formula, symmetry, case, functional, remark, result
cuprite cuprous oxide, -, "point defect Cl(O), spin state with total moment 1 μB for defect charge 0 and 0 μB for defect charge -1, metastable form of the defect at charge 0", DD-r2SCAN, it has rearranged away from the named sites; one charge is never the lowest (negative U), ε(0/-1) − E_v 0.77 eV; E_c − ε(0/-1) 1.37 eV
the reaction Ti(CH3)2Cp2* + H* → Ti(CH3)2(Cp)* + CpH* on N/Ti-terminated TiN(100), -, -, optB88-vdW//rev-vdW-DF2, "the same calculation in rev-vdW-DF2 missed its lab check; only an estimate, as no saddle converged", activation energy E_a (reference: reactants adsorbed separately) 1.71 eV
reaction Ru(cymene)(chd)(g) + 69/4 O2(g) → Ru(s) + 16 CO2(g) + 17/2 H2(g) + 5/2 H2O(g), -, "chd: 1,3-cyclohexadiene, cymene: p-cymene", CCSD(T) with measured sublimation enthalpies, -, ΔH_r at 298 K -72.24 eV
"reconstructed α-cristobalite SiO₂(101) with NH₂, after replacing 4.9 NH₂ per nm² by F", -, 1.63 nm² slab cell, r2SCAN+rVV10, "a rebuilt layer, which a real surface needn't reach; from a provisional projection; the surface is metastable, as it has a lower form", "baseline mean ICOHP per surviving Si–O back bond, prior to modification, surface Si that goes on to bond 1 added F -8.98 eV; average Si-O back-bond ICOHP after surface modification (unbroken bonds, surface Si with 1 added F) -9.13 eV"
Mo (molybdenum), Im3̄m, "platinum as a solute on the (110) face, Pt embedded in the topmost layer midway between steps, replacing one Mo, Pt–Pt spacing 8.1 Å parallel to the steps, which run along [11̄1] between 11.5 Å terraces on non-reconstructed vicinal (5 4 1̄)", GGA-PBEsol, converged only to about 0.04 eV, work-function shift Δφ with respect to the clean surface 0.02 eV
Co–I bond cleavage CoI* → Co* + I* on the Co/Si-terminated (110) face of CoSi₂, -, -, rev-vdW-DF2, this method missed its lab check, activation barrier relative to the adsorbed reactant 0.27 eV
amorphous In-Zn oxide (In:Zn = 1:5), -, "O atom (bonded to 1 In and 3 Zn; to 1 In and 2 Zn without the defect; 3.79 Å from the defect) at an O vacancy (charge +2; the missing O was bonded to 2 In and 2 Zn; nearest metals Zn at 2.3 Å, Zn at 2.4 Å, In at 2.4 Å, In at 2.7 Å and Zn at 2.9 Å)", LAK on r2SCAN geometries, such values missed their lab check; a learned potential made the glass, nuclear quadrupole coupling constant C_Q of ¹⁷O 4.26 MHz
"CH₃OH(ads) → CH₃(ads) + OH(ads) on C54-TiSi₂(131), Si/Ti-terminated, Miller indices referred to axes a < b < c", -, -, RPBE//rev-vdW-DF2, -, activation barrier relative to the adsorbed reactant 1.20 eV; energy of the activated complex relative to the reactant in the gas phase 0.43 eV